First-principles data

Within GGA-PBEsol, a neutral Te_i center in monoclinic S3Se2TeZn6 (#8) (36-atom cell, from the pure elements) is found to have a defect formation enthalpy ΔHf of 3.04 eV.

A neutral O_i center in triclinic CuPt8Y3 (#1) (36-atom cell, from the pure elements) was studied in MS-B86bl (remark: doubtful: it includes the strain energy of another functional's geometry), where its defect formation enthalpy ΔHf equals -1.15 eV.

A neutral N_Ga center (site 2 of 3) in orthorhombic Al2Ga5InN8 (#21) (32-atom cell, from the pure elements) was studied in MS-PBEl (remark: doubtful: it includes the strain energy of another functional's geometry), where its defect formation enthalpy ΔHf equals 6.97 eV.

Within PET-MAD-S 1.6 (machine-learned potential), a neutral V_Mo center (site 4 of 4) in tetragonal Mo7Ta (#123) (32-atom cell, Ta-rich) is found to have a defect formation enthalpy ΔHf of 2.81 eV.

Within GGA-PBEsol, a neutral V_Sb center (next to 10 Ti) in monoclinic CuSb5Ti10 (#5) (32-atom cell, from the pure elements) is found to have a defect formation enthalpy ΔHf of 4.11 eV.

A neutral V_O center (next to 2 Ti) in trigonal AlO9Sr3Ti2 (#164) (45-atom cell, from the pure elements) was studied in r²SCAN (remark: doubtful), where its defect formation enthalpy ΔHf equals -0.06 eV.

Within GGA-PBEsol, a neutral Cd_Te center (site 2 of 4) in rhombohedral Cd2STe (#160) (48-atom cell, from the pure elements) (remark: doubtful) is found to have a defect formation enthalpy ΔHf of 2.72 eV.

A neutral Li interstitial in TlGeSbBr6 (P312) (27-atom cell, from the pure elements) was studied in PET-OMat-S (machine-learned potential), where its defect formation enthalpy ΔHf equals -1.34 eV.

Within PET-OMat-S (machine-learned potential), a neutral Ni_Cu center (next to 12 Cu and 1 Ni) in tetragonal Ag2Cu4Ni (#107) (35-atom cell, from the pure elements) is found to have a defect formation enthalpy ΔHf of 0.05 eV.

Within GGA-PBEsol, a neutral V_Hf center in trigonal B4HfIr3 (#147) (48-atom cell, from the pure elements) is found to have a defect formation enthalpy ΔHf of 2.70 eV.

A neutral Bi_i center in rhombohedral BiGaGe2Te5 (#160) (36-atom cell, from the pure elements) was studied in HSE06 (remark: doubtful: it includes the strain energy of another functional's geometry), where its defect formation enthalpy ΔHf equals 0.54 eV.

Within GGA-PBEsol, a neutral Ca vacancy in Sr5Ca2 (C2/m) (28-atom cell, Ca-rich) is found to have a defect formation enthalpy ΔHf of 1.00 eV.